Zn₅NiV₄O₁₆ [C2/m, no. 12] by DFT (r2SCAN) → highest Gamma-point phonon wavenumber of the calculated cell 891.6 cm^-1, highest spin magnetic moment among all atomic sites 1.652 μ_B, Zn₃V₂O₈–Ni₃V₂O₈ mixing energy (Cmce endmembers as reference) 1.178 meV per atom
SrAlGaGe₂O₈ [P3, no. 143] by DFT (r2SCAN) → highest Gamma-point phonon wavenumber of the calculated cell 1056 cm^-1
post-perovskite MgGeO₃ by MACE-MPA-0+D3(BJ) (machine-learned potential) → highest Gamma-point phonon wavenumber of the calculated cell 718.9 cm^-1
V₂MoZn [Immm, no. 71] by MACE-MPA-0 (machine-learned potential) → highest Gamma-point phonon wavenumber of the calculated cell 195.9 cm^-1
ordered Sn₀.₂₅Ge₀.₇₅O₂ [Immm, no. 71] by DFT-PBEsol → highest Gamma-point phonon wavenumber of the calculated cell 819.0 cm^-1, GeO₂–SnO₂ mixing energy (P42/mnm endmembers as reference) 37.81 meV per atom
Li₂MnSnSe₄ [I4̄, no. 82], +1.5% biaxial strain parallel to (001) by hybrid DFT (HSE06) → highest Gamma-point phonon wavenumber of the calculated cell 337.1 cm^-1, highest spin magnetic moment among all atomic sites 4.541 μ_B, strain energy 1.114 meV per atom, avg. in-plane stress (+ = tension) 0.454 GPa
RbIF [I4/mmm, no. 139] by hybrid DFT (HSE06) → highest Gamma-point phonon wavenumber of the calculated cell 254.4 cm^-1
LaSO3Cl [P21/m] by DFT (r2SCAN) → highest Gamma-point phonon wavenumber of the calculated cell 1011 cm^-1
NaScTi₂O₆ [R3, no. 146] by DFT (r2SCAN) → highest Gamma-point phonon wavenumber of the calculated cell 809.5 cm^-1
Ca2WO5 [C2/m], on the lattice of Sr2WO5 by MACE-MPA-0 (machine-learned potential) → highest Gamma-point phonon wavenumber of the calculated cell 841.6 cm^-1
ordered In₀.₅Ga₁.₅O₃ [Cm, no. 8] by SevenNet-0 (machine-learned potential) → highest Gamma-point phonon wavenumber of the calculated cell 679.5 cm^-1
BaSrAu₂Sn [C2, no. 5] by SevenNet-l3i5 (machine-learned potential) → highest Gamma-point phonon wavenumber of the calculated cell 93.58 cm^-1, Ba₂Au₂Sn–Sr₂Au₂Sn mixing energy (Immm endmembers as reference) 8.481 meV per atom
AlPt [Pmma, no. 51] by MACE-MPA-0 (machine-learned potential) → highest Gamma-point phonon wavenumber of the calculated cell 275.6 cm^-1
LaMo₅ [P4/mmm, no. 123] by PET-OMAD-S (machine-learned potential) → highest Gamma-point phonon wavenumber of the calculated cell 246.2 cm^-1
rhombohedral NiF₃ [R3̄c, no. 167] by DFT-PBEsol → highest Gamma-point phonon wavenumber of the calculated cell 560.2 cm^-1, highest spin magnetic moment among all atomic sites 0.799 μ_B
ordered Si₀.₅Sn₀.₂₅Ge₀.₂₅ [Cc, no. 9] by HSEsol → highest Gamma-point phonon wavenumber of the calculated cell 500.2 cm^-1, SiGe–SiSn mixing energy (C2/c endmembers as reference) 9.777 meV per atom
TaNbO₂I₄ [Cm, no. 8] by rVV10 → highest Gamma-point phonon wavenumber of the calculated cell 405.4 cm^-1
CuAgCdSiS₂Te₂ [C2, no. 5] by N12 → highest Gamma-point phonon wavenumber of the calculated cell 463.9 cm^-1
Ag₂SnSTeSe [Cc, no. 9] by DFT (r2SCAN) → highest Gamma-point phonon wavenumber of the calculated cell 286.2 cm^-1, Ag₂SnSSe₂–Ag₂SnSTe₂ mixing energy (Cmc21 endmembers as reference) 1.789 meV per atom
V₅Ni [P1̄, no. 2] by MACE-MPA-0 (machine-learned potential) → highest Gamma-point phonon wavenumber of the calculated cell 262.8 cm^-1
HfZr₂Se₅S [Cm, no. 8] by rVV10 → highest Gamma-point phonon wavenumber of the calculated cell 280.0 cm^-1, HfZr₂Se₆–HfZr₂S₆ mixing energy (P3̄1m endmembers as reference) 1.133 meV per atom
Ca3MgC8 [Immm] by DFT-PBEsol → highest Gamma-point phonon wavenumber of the calculated cell 1983 cm^-1
PtBr₂ [P2₁/c, no. 14] by DFT (r2SCAN) → highest Gamma-point phonon wavenumber of the calculated cell 242.2 cm^-1
LiNi₂As₂ [Fmmm, no. 69] by PET-OMat-S (machine-learned potential) → highest Gamma-point phonon wavenumber of the calculated cell 260.9 cm^-1
RaSnCl₃F₃ [P1, no. 1] by DFT (r2SCAN) → highest Gamma-point phonon wavenumber of the calculated cell 512.0 cm^-1
chalcopyrite ZnSiAs₂ [I4̄2d, no. 122] by DFT (r2SCAN) → highest Gamma-point phonon wavenumber of the calculated cell 395.8 cm^-1
SrVNO₂ [P4mm, no. 99] by DFT (r2SCAN) → highest Gamma-point phonon wavenumber of the calculated cell 1014 cm^-1
CdGa₂O₄ spinel by DFT (r2SCAN) → highest Gamma-point phonon wavenumber of the calculated cell 719.8 cm^-1
Mg2CdTeSe2 [Cc] by DFT (r2SCAN) → highest Gamma-point phonon wavenumber of the calculated cell 289.3 cm^-1, Mg₂CdTe₃–Mg₂CdSe₃ mixing energy (Cc endmembers as reference) 15.23 meV per atom
ordered Cd₀.₅Hg₀.₅Se [Cm, no. 8] by DFT-PBEsol → highest Gamma-point phonon wavenumber of the calculated cell 181.3 cm^-1, CdSe–HgSe mixing energy (P63mc endmembers as reference) 3.664 meV per atom
CuGaC₄PN₃ [R3m, no. 160] by r²SCAN+D3(BJ)-ATM → highest Gamma-point phonon wavenumber of the calculated cell 2290 cm^-1
TeSeO₄ [C222₁, no. 20] by SevenNet-l3i5+D3(BJ) (machine-learned potential) → highest Gamma-point phonon wavenumber of the calculated cell 783.6 cm^-1